{"formula": "barium zinc oxide (BaZnO2)", "sg": "P3121", "case": "(01-12) facet, outermost layer O, subsurface O and Zn, from the bulk band edges", "xc": "HSE", "electron affinity χ [eV]": 1.9}
{"formula": "Sr3ZnPtO6", "sg": "R-3c", "case": "(10-11) surface, ending in O over SrZn, from the bulk band edges", "xc": "r²SCAN", "electron affinity χ [eV]": 1.1}
{"formula": "Y2VO8P (310) surface", "sg": "I-4m2", "case": "outermost layer O, subsurface O, YVO (out of YVO2) and O, from the bulk band edges", "xc": "r²SCAN", "electron affinity χ [eV]": 4.5}
{"formula": "potassium molybdenum oxide (K2MoO4)", "sg": "C2/m", "case": "(001) facet, outermost layer O, subsurface O and K, from the bulk band edges", "xc": "HSE", "electron affinity χ [eV]": 1.8}
{"formula": "ordered Ga0.5Al0.5Sb (001) surface", "sg": "I-42d", "case": "outermost layer half a plane of Sb, subsurface GaAl, from the bulk band edges", "xc": "HSE", "electron affinity χ [eV]": 3.6}
{"formula": "Na2H4Te2O7", "sg": "P-1", "case": "(101) surface, ending in TeO over O, from the bulk band edges", "xc": "r²SCAN", "electron affinity χ [eV]": 2.1}
{"formula": "ZnBaOS (001) surface", "sg": "Cmcm", "case": "outermost layer half a plane of BaZnS, subsurface O, from the bulk band edges", "xc": "HSE", "electron affinity χ [eV]": 1.2}
{"formula": "Y2Si2O7 (103) surface", "sg": "P21/m", "case": "outermost layer Si (out of SiO2), subsurface half a plane of Y2O3, 2 O (out of SiO2) and SiO2, from the bulk band edges", "xc": "HSE", "electron affinity χ [eV]": -0.2}
{"formula": "strontium rhodium fluoride (Sr2RhF8)", "sg": "C2/m", "case": "(110) facet, outermost layer F, subsurface Sr, from the bulk band edges", "xc": "r²SCAN", "electron affinity χ [eV]": 6.0}
{"formula": "TiBa2Ge2O8 (110) surface", "sg": "P4bm", "case": "outermost layer Ba, subsurface 2 O, from the bulk band edges", "xc": "HSE", "electron affinity χ [eV]": 0.8}
{"formula": "LaV3O9", "sg": "P21/m", "case": "(111) surface, ending in half a plane of O over half a plane of O, half a plane of O and O, from the bulk band edges", "xc": "HSE", "electron affinity χ [eV]": 4.9}
{"formula": "barium bismuth fluoride (BaBi2F8)", "sg": "C2/m", "case": "(001) facet, outermost layer F, subsurface 2 F, from the bulk band edges", "xc": "r²SCAN", "electron affinity χ [eV]": 2.3}